Calculated properties

complex of one oxygen vacancy and 2 hydrogen atoms near the a-Al2O3/a-InGaZn4O7 interface, 0.2 Å into the a-Al2O3 from interface 1
functional: r2SCAN
remark: one site in one model; one charge is only metastable; its depth differs with its charge; the same calculation in HSE06 missed its lab check
thermodynamic transition level ε(+2/+1) relative to the valence band maximum of amorphous InGaZn4O7: 3.89 eV
thermodynamic transition level ε(+2/0) relative to the valence band maximum of amorphous InGaZn4O7: 2.00 eV

hydrogen interstitial close to the amorphous HfO2/amorphous InGaZn4O7 interface, site in a-InGaZn4O7 at 3.4 Å from interface no. 1, bound to 1 O in the +1 state and to 2 Zn in the -1 state
functional: r2SCAN
remark: one site in one model; one charge is only metastable; the same calculation in HSE06 missed its lab check
thermodynamic transition level ε(+1/-1) relative to the valence band maximum of amorphous InGaZn4O7: 2.44 eV